an N vacancy near the interface of SiO2 on Si3N4, 1.1 Å into the amorphous SiO2 from interface 1, at a site bonded to 3 Si by HISS (remark: one site in one model; the defect moves or rebonds away from this site; its rebonding leaves an atom further out short of a bond; not converged with the cell's size; the same calculation in HSE06 missed its lab check) -> (+1/0) charge transition level above the a-Si3N4 VBM 2.48 eV, (0/-1) charge transition level above the a-Si3N4 VBM 3.63 eV